DFT results

formula, symmetry, theory, result
Zr2CuAl8, P4/mmm, GGA-PBEsol, density 4.20 g/cm³; energy above competing phases 59 meV/atom; states at Fermi level 0.41 per eV per atom
Mn5Co4B2, I4_1/amd, r²SCAN, density 7.68 g/cm³; energy above competing phases 61 meV/atom; cohesive energy 4.55 eV/atom; states at Fermi level 0.55 per eV per atom